CrSSe (P3m1, #156), ε_biax = -1.5% in the (0001) plane / rev-vdW-DF2 / mean atomic volume 18 A^3/atom
Ge2SbScTe5 (P3m1, #156) / r2SCAN+rVV10 (remark: doubtful) / average electron effective mass 0.31 m0
GeN4Si2 (Pm, #6), ε_biax = -1% in the (100) plane / HSE06@PBE / calculated band gap E_g 5.4 eV
GeO6Zr2 (Immm, #71), under an applied pressure of 4 GPa / PBEsol / lattice parameter a 3.502 Å / b lattice parameter 4.965 Å / c-axis length 10.50 Å / density 6.386 g/cm^3 / mean distance to the closest neighbouring atom 2.102 Å / mean distance d_avg of the 8 nearest atoms from the Ge site 2.090 Å